Computed values

Formula & Theory & Remark & E_m of the Cu–vacancy complex on Al sites, ∥ [1-10] [eV] \\
\hline
Cu diffusion along the Σ3 (112)[1-10] symmetric tilt grain boundary in fcc Al & r2SCAN & this method missed its lab check; may depend on the cell's width & 0.86 \\